compound & space group & system & measured & theory & remark & result \\
\hline
BaO6SiTe & P312, #149 & (2-1-12)-oriented surface & - & r2SCAN+rVV10 & - & surface energy γ 1.00 J/m² \\
Se4SnSrZn & Ama2, #40 & - & - & DD-r2SCANH with spin-orbit coupling & - & DD-r²SCANH direct–fundamental gap difference Eg,dir − Eg 0.07 eV \\
Co2AlGe & Fm-3m & - & - & r2SCAN meta-GGA & - & bulk modulus K 197 GPa \\
Ti2Fe3Si & P63/mmc & - & - & r2SCAN meta-GGA & - & elastic shear modulus 113 GPa; elastic modulus 274 GPa \\
B2O6PbTi & R-3, #148 & (0001)-oriented surface & - & r2SCAN+rVV10 & may be polar & surface energy γ 1.71 J/m² \\
Ba3CrS5 & P63/mcm & - & - & r2SCAN meta-GGA & - & density 4.61 g/cm3; formation energy with respect to competing phases 74 meV per atom; cohesive energy (E_coh) 4.55 eV per atom; DOS at the Fermi level 0.07 per eV per atom \\
Sc11Ru4 & Fm-3m & - & - & r2SCAN meta-GGA & - & net magnetization 0.00 Bohr magnetons per atom \\
perovskite NiO3Sm & Pnma, #62 & - & - & PBEsol+DMFT at 600 K, paramagnetic & 4f moments left out; 4f levels left out & DMFT mass renormalization 2.83; Sommerfeld coefficient γ per formula unit from DMFT 13.3 mJ/(mol K²); maximum instantaneous local moment along a single axis (DMFT) 1.38 Bohr magnetons; largest screened local moment along one axis from paramagnetic DMFT 0.64 Bohr magnetons; Eg (DMFT, paramagnetic) 0.0 eV \\
Magnéli phase O13V7 & - & - & formation enthalpy -4811.5 kJ/mol (298 K) & r2SCAN+U & - & ΔEf -2.48 eV per atom \\
C2TaZr2 & C2/c, #15 & - & - & r2SCAN meta-GGA & - & elastic shear modulus 130 GPa; elastic modulus 318 GPa \\
Bi2Po3 & R-3m & (0001) surface & - & r2SCAN+rVV10 & - & ionisation energy 5.16 eV \\
Al2SbP & I-42d & - & - & r2SCAN meta-GGA & - & density 3.49 g/cm3; formation energy with respect to competing phases 39 meV per atom; cohesive energy (E_coh) 3.75 eV per atom \\